Simulation summary

Formula & Symmetry & System & Functional & Lowest direct QP gap from one-shot GW starting from HSE06 [eV] & Minimum direct gap minus fundamental gap (G0W0 on HSE06) [eV] \\
\hline
indium gallium nitride (InGa2N3) & Imm2, no. 44 & start: HSE06 & G0W0@HSE06 & 2.34 & 0.00 \\